Calculated properties

compound  symmetry  system  functional  remark  result
YCl  -  S substituting for Cl in a sheet, 12.5% S  LDA  doubtful  density of electronic states g(E) within roughly 0.4 eV on either side of the Fermi level 1.108 states/eV per atom
Co9Cu5  P3m1  -  PBEsol  -  density of electronic states g(E) within roughly 0.4 eV on either side of the Fermi level 0.884 states/eV per atom; spin polarization near the Fermi level -53.47 %; largest on-site spin moment 1.639 μB
Hf₃Zr₂S₅Te₅  P3m1  Sc_Zr center (site 1 of 2), dopant: Sc, 16.7%  r²SCAN+D3(BJ)  -  density of electronic states g(E) within roughly 0.4 eV on either side of the Fermi level 0.166 states/eV per atom
PdTeSe  P3m1  C_Se center, 1-in-9 replacement  optB88-vdW  -  density of electronic states g(E) within roughly 0.4 eV on either side of the Fermi level 0.501 states/eV per atom
ordered WGe₀.₂₅Si₁.₇₅  Amm2  -  r2SCAN  -  density of electronic states g(E) within roughly 0.4 eV on either side of the Fermi level 0.111 states/eV per atom
covellite copper monosulfide  -  V_S× center (4-fold site), supercell of 36 atoms  LDA  -  density of electronic states g(E) within roughly 0.4 eV on either side of the Fermi level 0.470 states/eV per atom
ruthenium(IV) oxide  P4₂/mnm  W_Ru center, 1-in-8 replacement  PBEsol  -  density of electronic states g(E) within roughly 0.4 eV on either side of the Fermi level 0.615 states/eV per atom
Ni₂Pd₂GeSi₃  Pm  -  LDA  -  density of electronic states g(E) within roughly 0.4 eV on either side of the Fermi level 0.292 states/eV per atom
IrCoCu₂Al₄  Cmm2  Pd_Cu center, 1-in-8 replacement  PBEsol  -  density of electronic states g(E) within roughly 0.4 eV on either side of the Fermi level 0.114 states/eV per atom
InAsCrO6  P312  -  PW91  -  density of electronic states g(E) within roughly 0.4 eV on either side of the Fermi level 0.294 states/eV per atom; spin polarization near the Fermi level 99.84 %; largest on-site spin moment 2.052 μB
SnSi₄C₃Ge₂  P3m1  V_Ge× center (3-fold site), supercell of 30 atoms  AM05  -  density of electronic states g(E) within roughly 0.4 eV on either side of the Fermi level 0.149 states/eV per atom
Sr2CuO3  Immm  Y substituting for Sr, 25% Y  PBE  doubtful  density of electronic states g(E) within roughly 0.4 eV on either side of the Fermi level 0.249 states/eV per atom
HfZr3N4  R-3m  neutral Hf vacancy, 32-atom cell  r²SCAN+rVV10  -  density of electronic states g(E) within roughly 0.4 eV on either side of the Fermi level 0.274 states/eV per atom
VTiCN  R3m  Sn_Ti center, dopant: Sn, 14.3%  r2SCAN  -  density of electronic states g(E) within roughly 0.4 eV on either side of the Fermi level 0.430 states/eV per atom
HfZr2TiN4  Cmmm  C substituting for N (next to 2 Hf, 2 Ti and 2 Zr), 12.5% C  PBE  -  density of electronic states g(E) within roughly 0.4 eV on either side of the Fermi level 0.358 states/eV per atom
Ti6Ni7Ga16  Fm-3m  neutral Ni interstitial, 29-atom cell  optB88-vdW  -  density of electronic states g(E) within roughly 0.4 eV on either side of the Fermi level 0.459 states/eV per atom